Computed values

SrCaAu2Ge2 in P-3m1 by r²SCAN -> Vzz at the Au nucleus 33.4 ×10²¹ V/m²
AlPt₂ScLa in I-4m2 by r²SCAN -> Vzz at the Pt nucleus 33.7 ×10²¹ V/m², ηQ(Pt) 0.63
PtY₆Te₅ in C2/m by r2SCAN+rVV10 -> Vzz at the Pt nucleus -8.08 ×10²¹ V/m², ηQ(Pt) 0.14
Al₃AuMg₃Ge₂ in P-62m by r²SCAN -> Vzz at the Au nucleus -4.27 ×10²¹ V/m², ηQ(Au) 0.00
Pt₂Mg₃Y₄ in P2/m by r²SCAN -> Vzz at the Pt nucleus 27.3 ×10²¹ V/m², ηQ(Pt) 0.66
Ir2PdZn8 in Immm by r²SCAN -> Vzz at the Ir nucleus 15.5 ×10²¹ V/m², ηQ(Ir) 0.65, magnitude of the Ir quadrupole coupling constant 307 MHz, highest Ir NQR frequency 164 MHz
VTi₃Te₈ in R-3m by r2SCAN+rVV10 -> Vzz at the Ti nucleus -3.16 ×10²¹ V/m², ηQ(Ti) 0.23, magnitude of the Ti quadrupole coupling constant 18.9 MHz, highest Ti NQR frequency 4.02 MHz, Vzz at the V nucleus -4.84 ×10²¹ V/m², ηQ(V) 0.68
Os₂GdLaP₂O₂ in P4mm by r²SCAN -> Vzz at the La nucleus 0.00 ×10²¹ V/m², Vzz at the Os nucleus 23.1 ×10²¹ V/m²
IrAl3 in Cmcm by r²SCAN -> Vzz at the Ir nucleus 16.3 ×10²¹ V/m², ηQ(Ir) 0.97, magnitude of the Ir quadrupole coupling constant 321 MHz, highest Ir NQR frequency 184 MHz
Au₂PdY in Pmmn by r²SCAN -> Vzz at the Au nucleus -9.13 ×10²¹ V/m², ηQ(Au) 0.06, magnitude of the Au quadrupole coupling constant 121 MHz, highest Au NQR frequency 60.4 MHz
CuIrF6 in C2/c by r2SCAN+U -> Vzz at the Ir nucleus -33.9 ×10²¹ V/m², ηQ(Ir) 0.10
Pt₂BaGe₂ in C2/m by r²SCAN -> Vzz at the Pt nucleus 22.5 ×10²¹ V/m², ηQ(Pt) 0.54
Sc5Pt2Au2 in Cmce by r²SCAN -> Vzz at the Pt nucleus 29.8 ×10²¹ V/m², ηQ(Pt) 0.35, Vzz at the Au nucleus -18.4 ×10²¹ V/m², ηQ(Au) 0.13, magnitude of the Au quadrupole coupling constant 244 MHz, highest Au NQR frequency 122 MHz
AlPt₅Si in P4/mmm by r²SCAN -> Vzz at the Si nucleus 0.64 ×10²¹ V/m²
Ir₄Fe₅ in I4/mmm by r²SCAN -> Vzz at the Ir nucleus -4.34 ×10²¹ V/m², ηQ(Ir) 0.63, magnitude of the Ir quadrupole coupling constant 85.7 MHz, highest Ir NQR frequency 45.6 MHz
BiCoLa₃ in Pm-3m by r2SCAN+rVV10 -> Vzz at the La nucleus 7.56 ×10²¹ V/m², magnitude of the La quadrupole coupling constant 37.7 MHz, highest La NQR frequency 8.07 MHz
Ba2Ag2Au in C2/m by r²SCAN -> Vzz at the Au nucleus 23.1 ×10²¹ V/m², ηQ(Au) 0.18, magnitude of the Au quadrupole coupling constant 305 MHz, highest Au NQR frequency 153 MHz
Ir₂AlSr₆O₁₂ in C2/m by r²SCAN -> Vzz at the Ir nucleus -1.59 ×10²¹ V/m², ηQ(Ir) 0.88
C₂₄H₁₆HgMn₂N₄S₆Sb₂ in P-1 by r2SCAN+rVV10 -> Vzz at the Hg nucleus -66.5 ×10²¹ V/m², ηQ(Hg) 0.11
IrHgCsF₆ in P312 by r²SCAN -> Vzz at the Hg nucleus 18.3 ×10²¹ V/m², ηQ(Hg) 0.00
Al₃PtLa₃Ge₂ in P-62m by r²SCAN -> Vzz at the Pt nucleus -0.69 ×10²¹ V/m², ηQ(Pt) 0.00
Zr2AuP in R-3m by r²SCAN -> Vzz at the Au nucleus -27.4 ×10²¹ V/m², ηQ(Au) 0.00
Au₄AgLa in F-43m by r²SCAN -> Vzz at the Au nucleus -22.3 ×10²¹ V/m², ηQ(Au) 0.00, magnitude of the Au quadrupole coupling constant 296 MHz, highest Au NQR frequency 148 MHz
IrNi₄Y₂Ge₃ in P-4m2 by r²SCAN -> Vzz at the Ir nucleus -7.94 ×10²¹ V/m², ηQ(Ir) 0.00, magnitude of the Ir quadrupole coupling constant 157 MHz, highest Ir NQR frequency 78.3 MHz
Ga₅Au₂Mg₄ in P2/m by r²SCAN -> Vzz at the Au nucleus 22.8 ×10²¹ V/m², ηQ(Au) 0.19, magnitude of the Au quadrupole coupling constant 301 MHz, highest Au NQR frequency 152 MHz
C₁₂H₁₆AuS₈ in P1 by r2SCAN+rVV10 -> Vzz at the Au nucleus 18.6 ×10²¹ V/m², ηQ(Au) 0.52, magnitude of the Au quadrupole coupling constant 246 MHz, highest Au NQR frequency 128 MHz
AuCu₄Sr₂Sb₃ in P-4m2 by r²SCAN -> Vzz at the Au nucleus 23.0 ×10²¹ V/m², ηQ(Au) 0.00
IrMn₃V₄ in Pmmm by r²SCAN -> Vzz at the Ir nucleus 10.2 ×10²¹ V/m², ηQ(Ir) 0.49, magnitude of the Ir quadrupole coupling constant 202 MHz, highest Ir NQR frequency 105 MHz
lithium tetrafluoroaurate (LiAuF₄) in C2/c by r²SCAN -> Vzz at the Li nucleus 0.041 ×10²¹ V/m², Vzz at the Au nucleus -22.3 ×10²¹ V/m², ηQ(Au) 0.22
AuZr₅Sb₃ in P6₃/mcm by r²SCAN -> Vzz at the Au nucleus 3.86 ×10²¹ V/m², ηQ(Au) 0.00, magnitude of the Au quadrupole coupling constant 51.0 MHz, highest Au NQR frequency 25.5 MHz
Zn₂PtTi₂ in I4/mmm by r²SCAN -> Vzz at the Pt nucleus -12.8 ×10²¹ V/m², ηQ(Pt) 0.00
SnIn₃Ir in C2/m by r²SCAN -> Vzz at the Ir nucleus -5.59 ×10²¹ V/m², ηQ(Ir) 0.03, magnitude of the Ir quadrupole coupling constant 110 MHz, highest Ir NQR frequency 55.1 MHz